Calculated properties

SrMg₂PtIn (I4mm, no. 107) was studied in DFT-PBEsol, where its volume per atom equals 24.2 Å³/atom.
IrAl3 (P63/mmc) was studied in MS-PBEl, where its electronic density of states near the Fermi level (within about 0.4 eV) equals 0.226 states/eV per atom.
Carbon at the boron position (CB) in LaCoBN (P4/nmm, no. 129) (1 in 8) was studied in vdW-DF-C09, where its electronic density of states near the Fermi level (within about 0.4 eV) equals 0.258 states/eV per atom.
Within HSE06+D3, a two-dimensional crystal of LaHCl₂ (R3m, no. 160) (1 layer) is found to have a cleavage energy Ecl of 0.16 J/m^2.
Sr₂CaInN (P4/mmm, no. 123) was studied in vdW-DF2, where its electronic density of states near the Fermi level (within about 0.4 eV) equals 0.878 states/eV per atom.
Within TM, a neutral Au vacancy in MgAuF5 (P-1) (28-atom cell, from the pure elements) (remark: doubtful: it includes the strain energy of another functional's geometry) is found to have a defect formation enthalpy ΔHf of 5.78 eV.
AgHgSCl (Pmma, no. 51) was studied in BEEF-vdW, where its enthalpy of formation equals -0.38 eV per atom.
A neutral gallium vacancy defect (VGa) (8-fold site) in Pd₅CuGa₆ (C2/m, no. 12) (36-atom cell) was studied in hybrid DFT (HSE06) (remark: doubtful: the average over energy may be far from the value at the Fermi level itself, and can even change the other way), where its electronic density of states near the Fermi level (within about 0.4 eV) equals 0.229 states/eV per atom.
Within DFT-PBEsol, a MgZrPdCu(110) slab (F4̄3m, no. 216) (6.8 Å film) (remark: doubtful) is found to have an electronic density of states near the Fermi level (within about 0.2 eV) of 0.633 states/eV per atom.
Within MACE-MPA-0 (machine-learned potential), Sc5HfN4 (C2/m) is found to have a softest optical mode frequency at q = 0 (negative if unstable) of 130.0 cm^-1.
Within DFT-PBEsol, sulfur at the chlorine position (SCl) (site 2 of 2) in Na₂CaPbCl₆ (R3, no. 146) (1 in 18) is found to have a substitution energy E_sub of 3.06 eV.
an YCo₂P₂(100) slab (P4/nmm, no. 129) (5.8 Å film) was studied in DFT-PBEsol, where its magnetic moment equals 0.00 Bohr magnetons per atom.
Germanium at the manganese position (GeMn) in orthorhombic MnAl₆ (1 in 6) was studied in TPSS (remark: doubtful: it includes the strain energy of another functional's geometry), where its substitution energy E_sub equals 2.76 eV.
Ru substituting for Ag in Ti2Ag (I4/mmm) (1 in 9) was studied in DFT (r2SCAN), where its cell length a equals 2.988 Å, its c-axis length equals 11.32 Å, its mean dopant–neighbour distance over the 12 closest atoms equals 2.870 Å and its lattice volume change on a per-atom basis equals -1.423 %.
Within hybrid DFT (HSE06), Ag₅Hg₄P₈Cl₅ (C2/m, no. 12) is found to have a calculated width of the largest electronic gap close to EF of 1.957 eV and a calculated gap between the highest occupied and lowest unoccupied levels of 1.957 eV.
VSnO₄ (Cmmm, no. 65) was studied in HISS, where its B0 equals 266 GPa.
Within r²SCAN+SOC, antimony at the niobium position (SbNb) in A15 Nb₃Ir (1 in 24) (remark: doubtful: it includes the strain energy of another functional's geometry) is found to have a substitution energy E_sub of 0.79 eV.
Within hybrid DFT (HSE06), Zn substituting for Si (6-fold site) in Nb10Si7 (P-31m) (1 in 14) is found to have an electronic density of states near the Fermi level (within about 0.4 eV) of 0.382 states/eV per atom.
a LaCu₂P₂(100) slab (P4/nmm, no. 129) (8.4 Å film) was studied in DFT (LDA), where its electronic density of states near the Fermi level (within about 0.2 eV) equals 0.223 states/eV per atom.
Within SOGGA, a neutral calcium self-interstitial (Caᵢ) in Ca₅P₃H (P6₃/mcm, no. 193) (36-atom cell, from the pure elements) (remark: doubtful: it includes the strain energy of another functional's geometry) is found to have a defect formation enthalpy ΔHf of 2.55 eV.
Within MS2, Ga₃Al₂N₂SbP₂ (Cm, no. 8) is found to have an electronic density of states near the Fermi level (within about 0.4 eV) of 0.095 states/eV per atom.
Arsenic at the copper position (AsCu) in chalcopyrite CuInS₂ (I4̄2d, no. 122) (1 in 8) was studied in DFT-PBEsol, where its substitution energy E_sub equals 2.47 eV.
Cadmium at the molybdenum position (CdMo) in C11b MoGe₂ (1 in 9) was studied in hybrid DFT (HSE06), where its electronic density of states near the Fermi level (within about 0.4 eV) equals 0.207 states/eV per atom.
Within DFT (r2SCAN), TiPd₄ (I4/m, no. 87) is found to have a volume per atom of 14.9 Å³/atom.